Calculated properties

According to r²SCAN, CrNiRuRh [Pmmm] has an imaginary part of the interband dielectric function at 3 eV of 25 and an imaginary part of the interband dielectric function at 5 eV of 5.8. At the r²SCAN+rVV10 level, CaYbBr4 [Cmmm] shows an Yb–Br nearest-neighbor distance of 2.87 Å and a Ca–Br nearest-neighbor distance of 2.88 Å.